First-principles data

r2SCAN + spin-orbit coupling run on ScBi3O6 [P21/c], positive charge carriers (holes) finished: S at carrier concentration 1e+18 cm⁻³ and T = 600 K = 731 μV K⁻¹, S at carrier concentration 1e+19 cm⁻³ and T = 600 K = 533 μV K⁻¹, S at carrier concentration 1e+20 cm⁻³ and T = 600 K = 338 μV K⁻¹, S at carrier concentration 1e+21 cm⁻³ and T = 600 K = 155 μV K⁻¹
r2SCAN + spin-orbit coupling run on In3AsSe3 [Cm], electrons in the conduction band (remark: The undoped crystal's own electrons and holes change the coefficient by 10 μV/K or more up to 10¹⁸ per cm³ at 600 K and up to 10¹⁸ at 900 K, and the second set's often at heavier doping and lower temperature too. Those values hang on the gap, and on giving electrons and holes the same relaxation time. r2SCAN usually makes a gap too narrow. HSE06 gives these bands a gap of 0.91 eV) finished: S at carrier concentration 1e+18 cm⁻³ and T = 600 K = -289 μV K⁻¹, S at carrier concentration 1e+19 cm⁻³ and T = 600 K = -134 μV K⁻¹, S at carrier concentration 1e+20 cm⁻³ and T = 600 K = -45 μV K⁻¹